Simulation summary

polar orthorhombic (Pca21) HfO2 with Mg on 3.12% of the cation sites and compensating vacancies on 1.56% of the O sites, clamped to the polar phase's (111) plane at +1% biaxial strain, in its own lowest orientation, one quasi-random Hf31MgO63 cell; HSE06 on r²SCAN+rVV10 geometries (remark: not checked against measurements); energy above the polar Pca2_1 film: 0.0 meV per formula unit
CoSi2 [Fm-3m], W migration by the vacancy mechanism, on Co's site, paired with a vacancy of Co, rich limits set by the pure elements or spontaneous vacancies, ignoring other compounds; r²SCAN (remark: this method missed its lab check; an upper bound; a lower path may be missing; diffusion in real samples may be far faster); Co-rich activation energy for diffusion via equilibrium vacancies: 3.61 eV; Si-rich activation energy for diffusion via equilibrium vacancies: 2.38 eV
an isolated pair of neutral Ne and Si atoms, lowest electronic state found, classical scattering by the repulsive part of the potential, by centre-of-mass energy; scalar-relativistic LDA (remark: not checked against measurements); momentum-transfer cross section at 100 eV: 2.18 Å²; momentum-transfer cross section at 300 eV: 1.26 Å²; momentum-transfer cross section at 1000 eV: 0.515 Å²; momentum-transfer cross section at 3000 eV: 0.206 Å²
Rh [No. 225], freestanding 1.76-nm-thick (111)-oriented thin film, 8 atomic layers thick, top surface covered by an ordered oxygen overlayer at 8 atoms nm⁻²; PBEsol on rescaled r²SCAN geometries (remark: functionals differ widely on its moments); largest local magnetic moment on any atom: 0.00 μ_B
near-interface Si2O≡Si• center with added H in Al₂O₃/Si(001), at a depth of 0.6 Å in Si, measured from interface 1 between its upper (001) face and Al₂O₃; HISS (remark: one site in one model; shallow levels aren't counted; a lower structure may be missing); single stable charge state over the full range of EF in the Si gap: 0.00 e
amorphous InGaZnO₄ (a-InGaZnO₄), O atom (bonded to 1 In, 1 Ga and 2 Zn; 2.85 Å from the defect) at interstitial H (charge -1; as a hydroxyl; nearest metals Zn at 2.4 Å, Zn at 2.5 Å, In at 2.6 Å, Zn at 3.0 Å and Ga at 3.4 Å); HSE06 on r²SCAN geometries (remark: such values missed their lab check; a learned potential made the glass; metals trap two of the electrons, and in HSE06 such forms are almost never as stable as charge +1); ¹⁷O QCC (C_Q): -2.59 MHz
electron-impact ion-pair formation from gas-phase SnH₂(PH₃) producing SnH₂⁻ and PH₃⁺; B2GP-PLYP-D3(BJ)//ωB97X-D3(BJ) (remark: not checked against measurements); thermochemical reaction threshold ΔE(0 K): 9.25 eV
silicon (100) surface in the 2×1 reconstruction with one fluorine atom bonded to each dimer atom, C atom (in CH3; bonded to 3 H, and to Si of the surface) of reacted GaMe3 (split into C2H6Ga (on Si) and CH3 (on Si)), surface concentration Γ = 0.85 nm⁻²; PBEsol ΔSCF on r²SCAN+rVV10 geometries (remark: not checked against measurements; other products may be lower); C 1s core-level shift (CLS) referenced to C with 3 H and one Ga as bonded neighbors in the free TMGa molecule: -0.04 eV
a-Ga-Zn-O (cation ratio Ga:Zn = 5:1), Zn atom (neighbours O at 2.01, 2.01 and 2.15 Å; H at 1.68 Å; nearest metal Ga at 3.06 Å; 1.68 Å from the defect) at interstitial H (charge -1; as H on metal; nearest metals Zn at 1.7 Å, Ga at 1.7 Å, Zn at 3.1 Å, Ga at 3.2 Å and Zn at 3.2 Å); HSE06 ΔSCF on r²SCAN geometries (remark: not checked against measurements; a learned potential made the glass; usually not the lowest form at this charge; includes a lasting rearrangement of the glass; without the cell's charged background, about 0.2 eV higher per unit of positive charge); Zn 2p XPS binding energy shift vs. the mean over Zn atoms in the defect-free film: 0.62 eV
reaction Al(CH3)(Cp)* → Al(CH3)* + (Cp)* on Al/Sc-terminated Al3Sc(111); harmonic transition-state theory on r²SCAN+rVV10//rev-vdW-DF2 (remark: the same calculation in rev-vdW-DF2 missed its lab check on barriers); 200 °C forward rate constant, log10(k/s⁻¹): 11.5; 300 °C forward rate constant, log10(k/s⁻¹): 11.8; 400 °C forward rate constant, log10(k/s⁻¹): 12.0; log10 of the backward rate constant in site⁻¹ s⁻¹ at 300 °C and unit coverages: 3.1
gaseous HfCl3(NMe2)⁺, doublet, cation of: trichloro(dimethylamido)hafnium; ωB97X-D3(BJ); ZPVE: 2.286 eV
a-Ta₂O₅ (4.7 OH/nm²), reaction O-H* + MoO2Cl2 → O-MoO2Cl* + HCl at a full inhibitor layer of trimethoxy(propyl)silane (bound by Si(nPr)(OMe)3 + H* → SiC5H13O2* + CH4O; 1.6 per nm²), less one molecule per cell,, 1.27 nm² of surface per supercell; r²SCAN+rVV10 (remark: an unconfirmed saddle; one patch of a glass that a learned potential made; the slab has a lower form); Bader atomic charge of the H atom taking part in the reaction, at the transition state: 0.36 e; Bader atomic charge of the Mo atom taking part in the reaction, at the transition state: 2.60 e; Bader atomic charge of the Cl atom taking part in the reaction, at the transition state: -0.35 e